Simulation summary

Q: What does r2SCAN+rVV10 give for the (100) surface of Mg5S4Te (space group I-4m2) (4.1 Å film) (remark: doubtful: it includes the strain energy of another functional's geometry)?
A: The specific surface energy is 0.56 J m-2.

In experiments on InSe (R3m), the smallest direct gap is 1.35 eV (rhombohedral).
Q: What does HSE03 give for InSe (indium(II) selenide) (space group R3m)?
A: The calculated direct gap E_g,dir is 0.891 eV.

Task: estimate the PBEsol result for ordered Ba0.5Sr0.5Zr0.5Ti0.5O3 (space group F-43m) (remark: doubtful: the cell and its end members may not have kept one structure).
Answer: mixing energy relative to BaSrTi2O6 and BaSrZr2O6 in the R3m structure -0.539 meV/atom

Q: What does PW91 give for a 2D slab of HfZrPtS6?
A: The conduction band minimum below the vacuum level is 4.97 eV.

Q: What does PBEsol give for a substitutional Ge impurity at the In site in ordered In0.5Al0.5As0.5Sb0.5 (space group P3m1) (1 in 9)?
A: The cell length a is 4.319 Å, the lattice parameter c is 7.044 Å, the mean dopant–neighbour distance over the 4 closest atoms is 2.589 Å and the relative change in volume per atom is -0.587 %.

Task: estimate the r2SCAN result for a neutral Cu vacancy (site 2 of 2) in LiCu3 (space group I4/mmm) (32-atom cell).
Answer: mean outward relaxation of the nearest neighbours around the defect -0.007 Å and maximum displacement of a host atom from its unrelaxed position 0.136 Å

Q: What does PBE give for a (100)-oriented surface of monoclinic gallia (18.2 Å film)?
A: The specific surface energy is 0.47 J m-2.

Q: What does PBEsol give for TiMoCo (space group Ima2)?
A: The cell length a is 4.797 Å, the b-axis length is 5.843 Å, the lattice parameter c is 5.874 Å, the density is 8.180 g/cc, the average distance from each atom to its closest neighbor is 2.470 Å and the minimum interatomic distance is 2.398 Å.

Task: estimate the PBE+D3(BJ) result for Sn2GeS2Se4 (space group Cm).
Answer: E_form -0.33 eV atom⁻¹

Q: What does vdW-DF2 give for a (100)-oriented surface of TaNiAl2 (space group I-4m2) (7.6 Å film)?
A: The electronic density of states near the Fermi level (within about 0.2 eV) is 0.826 states/eV per atom.

Q: What does PBE give for a (100)-oriented surface of ordered Ga0.2Al0.8P0.6As0.4 (space group Imm2) (5.9 Å film)?
A: The specific surface energy is 0.83 J m-2.

In the lab, In2O3 (Ia-3) shows an ionisation energy of 8.15 eV.
Q: What does HSE06@PBE give for the (0001) surface of corundum-type In2O3 (space group R-3c) (4.9 Å film)?
A: The E_vac − E_VBM is 6.68 eV.

Q: What does rev-vdW-DF2 give for a 2D slab of WSeTe (space group P-3m1) (4 layers)?
A: The average distance from each atom to its closest neighbor is 2.616 Å, the thickness t measured between outermost atomic centres is 23.83 Å and the mean interlayer distance is 6.745 Å.

Q: What does PET-OMat-S+D3(BJ) (machine-learned potential) give for ordered Hf0.5Zr0.5GeSiN4 (space group Pm)?
A: The V/N is 13.1 A^3/atom.

Task: estimate the HSE06 result for W2S3Se (space group P3m1).
Answer: calculated largest energy gap near the Fermi level 1.184 eV and calculated E_gap (HOMO-LUMO) 1.184 eV

Q: What does WC give for a (110)-oriented surface of PtNiSi2 (space group P4mm) (6.9 Å film)?
A: The work function φ is 4.94 eV.